The band of the rock of SiH3 bonded to Ge (4 modes per cell) at the reacting site after the step Si2H6(g) → SiH3* + SiH3* (at neighbouring atoms of two dimers in one row (bare Ge and bare Ge)) on Si(001)-2×1 with all other surface sites capped by H (2.4 nm² cell) was studied in rev-vdW-DF2 (remark: the product may have lower forms), where its harmonic wavenumber (intensity-weighted mean) equals 486 cm-1. Within PBE0-D3(BJ) on r2SCAN+rVV10 geometries, the reaction Si-H + H2 → Si-H + H2 of one molecule with one Si-H bond in amorphous silicon nitride with 20 at.% incorporated H (SiN:H, simulated as Si44N62H26) (at one 1.47 Å bond picked for a low product, with the attacked Si bonded to 1 H and 3 N, and the leaving H to 1 Si) (remark: barely checked against measurements; the glass is a bond-switching model; other bonds change too; probably about 0.2 eV too low, to judge by coupled cluster on molecules) is found to have a transition-state energy (relative to the free gas and the empty glass) of 2.42 eV and an activation barrier (from the molecule's lowest state beside the bond) of 2.60 eV. The reaction Ru(C6H6)(chd) → Ru(C6H6)* + chd (with further changes of bonds; Ru(C6H6)(chd) = (benzene)(1,3-cyclohexadiene)ruthenium) on amorphous SiO2 with 4.1 OH per nm² (1.45 nm² cell, gas at 10 Pa) was studied in transition-state theory on rev-vdW-DF2//r2SCAN+rVV10 (remark: this method missed its lab check on sticking probabilities; a lower path may exist; an upper limit; one patch of a glass that a learned potential made; other bonds change too; the adsorbed product is no minimum; the products lie above the transition state; the slab has a lower form), where its log10 of the net rate per site in s⁻¹, ignoring competing reactions (150 °C) equals -9.2, its log10 of the net rate per site in s⁻¹, ignoring competing reactions (250 °C) equals -7.6, its log10 of the net rate per site in s⁻¹, ignoring competing reactions (350 °C) equals -6.5 and its log10 of the net rate per site in s⁻¹, ignoring competing reactions (450 °C) equals -5.8. Within LDA on r2SCAN geometries, the coherent twin boundary on (111) in Ru in Fm-3m (under 2% compressive biaxial strain in the plane) (remark: not checked against measurements) is found to have a fault energy of -167 mJ/m².